When Ag diffusion along the bcc Mo Σ5[001](310) STGB is calculated with GGA-PBEsol (remark: the same calculation in r2SCAN missed its lab check), the E_segr vs the solute in its ground-state site in bulk Mo (<0 = bound) is -0.67 eV.

When zirconium diffusion along the CSL heterointerface of Mo(110) and Ti-terminated TiN(111) (14:13 coincidence cell, rotation angle 0.8°, TiN strained by 0.2% and -2.7%) is calculated with RPBE (remark: the same calculation in r2SCAN missed its lab check; an idealized interface), the E_segr vs the solute in its ground-state site in bulk Mo (<0 = bound) is 0.13 eV.